DFT-r2SCAN gives Pb3I2Cl4 (space group R-3m) an electronic part of the relative permittivity at the r²SCAN level of 4.76.

DFT-r2SCAN gives LaOF (space group F-43m) an electronic part of the relative permittivity at the r²SCAN level of 3.54.

DFT-r2SCAN gives BaY2O4 (barium yttrium oxide) (space group Pnma) an electronic part of the relative permittivity at the r²SCAN level of 4.01.

DFT-r2SCAN predicts that pyrochlore Y2Pt2O7 has an electronic part of the relative permittivity at the r²SCAN level of 6.38.

DFT-r2SCAN predicts that yavapaiite-type BaGe(PO4)2 has an electronic part of the relative permittivity at the r²SCAN level of 2.82.

DFT-r2SCAN gives CsC2O2 (space group C2/m) an electronic part of the relative permittivity at the r²SCAN level of 2.65.

DFT-r2SCAN predicts that CsSbO2 (space group C2/c) has an electronic part of the relative permittivity at the r²SCAN level of 3.30.

DFT-r2SCAN predicts that Ba(NO2)I (space group Pnma) has an electronic part of the relative permittivity at the r²SCAN level of 3.54.

DFT-r2SCAN predicts that NaCuCO3 (space group P21/m) has an electronic part of the relative permittivity at the r²SCAN level of 3.53.

DFT-r2SCAN predicts that NaBiP2S6 (space group Pc) has an electronic part of the relative permittivity at the r²SCAN level of 6.79.

DFT-r2SCAN gives BeC4O4 (space group I-4) an electronic part of the relative permittivity at the r²SCAN level of 3.13.

DFT-r2SCAN gives LiCa2C3H (space group P4/mbm) an electronic part of the relative permittivity at the r²SCAN level of 6.23.

DFT-r2SCAN gives Cs2AgBiCl6 double perovskite (space group Fm-3m) an electronic part of the relative permittivity at the r²SCAN level of 3.88.

DFT-r2SCAN gives gamma0-lithium magnesium orthosilicate an electronic part of the relative permittivity at the r²SCAN level of 2.55.

DFT-r2SCAN gives SrLuScO4 (space group Cmc21) an electronic part of the relative permittivity at the r²SCAN level of 4.08.

DFT-r2SCAN gives SrBiO2Br (space group Cmcm) an electronic part of the relative permittivity at the r²SCAN level of 4.04.

DFT-r2SCAN gives NbVO2(PO4)2 (space group P4/n) an electronic part of the relative permittivity at the r²SCAN level of 4.21.

DFT-r2SCAN gives Y2MgSe4 spinel an electronic part of the relative permittivity at the r²SCAN level of 5.60.

DFT-r2SCAN gives CuC4N3 (space group Cc) an electronic part of the relative permittivity at the r²SCAN level of 2.97.

DFT-r2SCAN predicts that Sr2ZnSi2O7 (space group P-421m) has an electronic part of the relative permittivity at the r²SCAN level of 2.84.

DFT-r2SCAN predicts that Sr(SCN)2 (strontium thiocyanate) (space group C2/c) has an electronic part of the relative permittivity at the r²SCAN level of 3.25.

DFT-r2SCAN gives AgGaSiTe4 (space group I-4) an electronic part of the relative permittivity at the r²SCAN level of 9.67.

DFT-r2SCAN gives Be3WN4 (space group Pmn21) an electronic part of the relative permittivity at the r²SCAN level of 5.86.

DFT-r2SCAN predicts that NaAg3O2 (space group Ibam) has an electronic part of the relative permittivity at the r²SCAN level of 5.92.

DFT-r2SCAN predicts that Tl2ICl (space group P4/mmm) has an electronic part of the relative permittivity at the r²SCAN level of 5.95.

DFT-r2SCAN gives Na2MgSiO4 (space group Pc) an electronic part of the relative permittivity at the r²SCAN level of 2.41.

DFT-r2SCAN predicts that InGaS3 (space group Cmc21) has an electronic part of the relative permittivity at the r²SCAN level of 5.95.

DFT-r2SCAN predicts that SrZn2O3 (space group Cmc21) has an electronic part of the relative permittivity at the r²SCAN level of 3.78.

DFT-r2SCAN gives Ga3Si2HSe3 (space group P-3m1) an electronic part of the relative permittivity at the r²SCAN level of 6.92.

DFT-r2SCAN predicts that rosiaite-type calcium metaantimonate has an electronic part of the relative permittivity at the r²SCAN level of 3.36.

DFT-r2SCAN predicts that Ba3SbI3 (space group Pmmm) has an electronic part of the relative permittivity at the r²SCAN level of 4.60.

DFT-r2SCAN gives LaTaF8 (space group P-4) an electronic part of the relative permittivity at the r²SCAN level of 2.79.